Calculations on a Si atom (bonded to 3 C and N) of intact adsorbed SiMe3(NEt2) on dried amorphous SiO2 surface with strained, exposed Si and a free OH density of 1.4 nm⁻² (at a coverage of 0.69/nm²) with PBEsol ΔSCF on r2SCAN+rVV10 geometries (remark: not checked against measurements; one small patch, and a learned potential made the glass; the surface is metastable, as it has a lower form) yield a core-level Si 2p3/2 binding-energy shift (relative to Si bonded to N and 3 C in gaseous SiMe3(NEt2)) of 1.39 eV.